Task: estimate the DFT-PBEsol result for Zn substituting for Pd (site 1 of 3) in PdPtGe (Pm, monoclinic) (doped with 11.1% zinc).
Answer: electronic DOS in a window of about ±0.4 eV centered on the Fermi energy 0.186 states/eV per atom

Q: What does DFT-PBEsol give for Sr2Cu3O5 (Immm, orthorhombic) (remark: doubtful)?
A: The electronic DOS in a window of about ±0.4 eV centered on the Fermi energy is 0.451 states/eV per atom.

Q: What does DFT-PBE give for CoMg2Zn2O5 (Imm2, orthorhombic) (remark: doubtful)?
A: The electronic DOS in a window of about ±0.4 eV centered on the Fermi energy is 0.306 states/eV per atom and the electron spin polarization in an energy window around E_F is -84.97 %.

Q: What does WC give for Hf substituting for Zr in ordered Zr0.5Ti0.5Si (Pmn2_1, orthorhombic) (25% Hf-doped, at a (001) biaxial strain of -3% (ordered structure's axes))?
A: The electronic DOS in a window of about ±0.4 eV centered on the Fermi energy is 0.357 states/eV per atom.

Task: estimate the DFT-r2SCAN result for a neutral N vacancy (next to 1 Hf and 5 Zr) in HfZr4N5 (I4/m) (30-atom cell).
Answer: electronic DOS in a window of about ±0.4 eV centered on the Fermi energy 0.333 states/eV per atom

Task: estimate the revPBE result for YNiAl (P-62m).
Answer: electronic DOS in a window of about ±0.4 eV centered on the Fermi energy 0.746 states/eV per atom

Q: What does DFT-PBE give for Al substituting for Pt (site 2 of 3) in PdPtTe2 (Pm, monoclinic) (doped with 12.5% aluminum)?
A: The electronic DOS in a window of about ±0.4 eV centered on the Fermi energy is 0.245 states/eV per atom.

Task: estimate the DFT (LDA) result for Ga substituting for Co in MoCoAl10 (R-3, rhombohedral) (1-in-4 replacement).
Answer: electronic DOS in a window of about ±0.4 eV centered on the Fermi energy 0.467 states/eV per atom